Task: estimate the rev-vdW-DF2 result for Cu(dmap)2 adsorbed on Al-terminated θ-CuAl2(001) precovered with 5.5 CH3 per nm² (1.83 nm² cell, dmap: 1-dimethylamino-2-propoxide) (remark: this method missed its lab check on clean surfaces; the surface itself rearranges; the layer rearranges into a higher form than its reference, and a lower one may exist; a bond is so stretched that an adsorbate may be little more than its pieces; the clean surface was searched harder than the layer).
Answer: ΔE_ads relative to the clean surface (positive = weaker adsorption) 1.22 eV

Q: What does rev-vdW-DF2 give for TaCl5* on TaSi2(10-12) (Si-terminated) with 13.8 H per nm² pre-adsorbed (lateral cell area: 1.53 nm²) (remark: this method missed its lab check on clean surfaces; the clean surface was searched harder than the layer; it binds differently on the clean surface)?
A: The ΔE_ads relative to the clean surface (positive = weaker adsorption) is 0.87 eV.

Q: What does optB88-vdW//rev-vdW-DF2 give for Al(CH3)2Cl* on Al3Ta(110) (Al-terminated) with 5.7 I per nm² pre-adsorbed (lateral cell area: 1.4 nm²) (remark: the same calculation in rev-vdW-DF2 missed its lab check on clean surfaces; it binds differently on the clean surface)?
A: The ΔE_ads relative to the clean surface (positive = weaker adsorption) is 0.33 eV.

Q: What does r2SCAN+rVV10//rev-vdW-DF2 give for MoO2Cl2 adsorbed on Mo(321) precovered with 16.2 B per nm² (1.11 nm² cell) (remark: the same calculation in rev-vdW-DF2 missed its lab check on clean surfaces; it may split as it lands; an adsorbed state may be short-lived; the search may have missed a lower arrangement of the layer)?
A: The ΔE_ads relative to the clean surface (positive = weaker adsorption) is 3.21 eV.

Q: What does RPBE//rev-vdW-DF2 give for SiH2I adsorbed at 1.8 C6H6 nm⁻² precoverage on the Si-terminated tetragonal MoSi2(112) surface (lateral cell area: 1.65 nm²) (remark: the same calculation in rev-vdW-DF2 missed its lab check on clean surfaces; the clean surface's cell may differ in width)?
A: The ΔE_ads relative to the clean surface (positive = weaker adsorption) is 0.36 eV.

Q: What does RPBE//rev-vdW-DF2 give for H2O adsorbed on Ru(0001) precovered with 1.9 chd per nm² (1.59 nm² cell, chd: 1,3-cyclohexadiene) (remark: the same calculation in rev-vdW-DF2 missed its lab check on clean surfaces; the clean surface's cell may differ in width)?
A: The ΔE_ads relative to the clean surface (positive = weaker adsorption) is 0.16 eV.

Q: What does optB88-vdW//rev-vdW-DF2 give for Ir(CH2CHCH2)(CO)3 adsorbed on the Ir(111) surface precovered with 5.6 × 10^14 CO/cm² (lateral cell area: 1.61 nm²) (remark: the same calculation in rev-vdW-DF2 missed its lab check on clean surfaces; a bond is so stretched that an adsorbate may be little more than its pieces; a ligand is bound by another atom than usual; an adsorbed state may be short-lived; it may split as it lands)?
A: The ΔE_ads relative to the clean surface (positive = weaker adsorption) is 0.62 eV.

Task: estimate the rev-vdW-DF2 result for SiH3CH3 adsorbed on Ni/Si-terminated NiSi(111) precovered with 1.9 dmap per nm² (1.54 nm² cell, dmap: 1-dimethylamino-2-propoxide) (remark: this method missed its lab check on clean surfaces; an adsorbed state may be short-lived; the layer has a lower arrangement that the search missed; the clean surface's cell may differ in width).
Answer: ΔE_ads relative to the clean surface (positive = weaker adsorption) 0.08 eV

Task: estimate the rev-vdW-DF2 result for Ti(N(CH3)2)2Cl2 adsorbed on Al-terminated γ-TiAl(110) precovered with 7.3 CH3 per nm² (lateral cell area: 1.37 nm²) (remark: this method missed its lab check on clean surfaces; the surface itself rearranges; the layer rearranges into a lower form than its reference; an adsorbed state may be short-lived; it binds differently on the clean surface).
Answer: ΔE_ads relative to the clean surface (positive = weaker adsorption) 1.86 eV

Q: What does r2SCAN+rVV10//rev-vdW-DF2 give for atomic H adsorbed on Al/Ni-terminated NiAl(110) precovered with 2.4 dmap per nm² (1.64 nm² cell, dmap: 1-dimethylamino-2-propoxide) (remark: the same calculation in rev-vdW-DF2 missed its lab check on clean surfaces; the layer rearranges into a lower form than its reference; the clean surface's cell may differ in width)?
A: The ΔE_ads relative to the clean surface (positive = weaker adsorption) is -0.02 eV.

Q: What does RPBE//rev-vdW-DF2 give for HCOO adsorbed on the (111) surface of Rh precovered with 2.5 Me-amd per nm² (1.57 nm² cell, Me-amd: N,N'-dimethylacetamidinate) (remark: the same calculation in rev-vdW-DF2 missed its lab check on clean surfaces; the clean surface's cell may differ in width)?
A: The ΔE_ads relative to the clean surface (positive = weaker adsorption) is 0.23 eV.

Q: What does optB88-vdW//rev-vdW-DF2 give for Si2Cl6 adsorbed on Si-terminated CoSi2(111) precovered with 2.7 Me-amd per nm² (1.49 nm² cell, Me-amd: N,N'-dimethylacetamidinate) (remark: the same calculation in rev-vdW-DF2 missed its lab check on clean surfaces; the layer has a lower arrangement that the search missed; the clean surface's cell may differ in width)?
A: The ΔE_ads relative to the clean surface (positive = weaker adsorption) is -0.14 eV.

Task: estimate the r2SCAN+rVV10//rev-vdW-DF2 result for NiCp(NO) adsorbed on Si-terminated NiSi2(111) precovered with 5.2 I per nm² (lateral cell area: 1.15 nm²) (remark: the same calculation in rev-vdW-DF2 missed its lab check on clean surfaces; an adsorbed state may be short-lived; it binds differently on the clean surface).
Answer: ΔE_ads relative to the clean surface (positive = weaker adsorption) 0.88 eV

Task: estimate the r2SCAN+rVV10//rev-vdW-DF2 result for SiH2I2 adsorbed on the Cl-precovered Si-terminated C54-TiSi2(111) surface (10.3 Cl/nm²) (lateral cell area: 1.36 nm²) (remark: the same calculation in rev-vdW-DF2 missed its lab check on clean surfaces; the surface itself rearranges; the layer rearranges into a lower form than its reference; a pose with a barely broken bond is lower; an adsorbed state may be short-lived; it may split as it lands; the layer has a lower arrangement that the search missed; may include a further rebuilding of the surface; it binds differently on the clean surface).
Answer: ΔE_ads relative to the clean surface (positive = weaker adsorption) -0.02 eV

Q: What does RPBE//rev-vdW-DF2 give for SiH3N(CH3)2 adsorbed on Ru/Si-terminated CsCl-type RuSi(110) precovered with 6.2 CO per nm² (lateral cell area: 0.97 nm²) (remark: the same calculation in rev-vdW-DF2 missed its lab check on clean surfaces; the surface itself rearranges; an adsorbed state may be short-lived; it may split as it lands)?
A: The ΔE_ads relative to the clean surface (positive = weaker adsorption) is 1.25 eV.

Q: What does rev-vdW-DF2 give for SiHI2 on MnP-type RhSi(011) (axes b < a < c), Si termination, precovered with 8.2 I per nm² (lateral cell area: 1.58 nm²) (remark: this method missed its lab check on clean surfaces; the layer rearranges into a higher form than its reference, and a lower one may exist; an adsorbed state may be short-lived)?
A: The ΔE_ads relative to the clean surface (positive = weaker adsorption) is 2.59 eV.

Task: estimate the rev-vdW-DF2 result for Sc(N(CH3)2)3 adsorbed on Al/Sc-terminated Al3Sc(111) precovered with 3.4 CH3CH(CH2)CH3 per nm² (lateral cell area: 2.03 nm²) (remark: this method missed its lab check on clean surfaces; it binds differently on the clean surface).
Answer: ΔE_ads relative to the clean surface (positive = weaker adsorption) 1.95 eV

Task: estimate the RPBE//rev-vdW-DF2 result for Ti(N(CH3)2)2Cl2 adsorbed on Al-terminated Al3Ti(110) precovered with 7.1 CH3 per nm² (lateral cell area: 1.4 nm²) (remark: the same calculation in rev-vdW-DF2 missed its lab check on clean surfaces; an adsorbed state may be short-lived; the layer has a lower arrangement that the search missed; the layer is metastable; it binds differently on the clean surface).
Answer: ΔE_ads relative to the clean surface (positive = weaker adsorption) 0.37 eV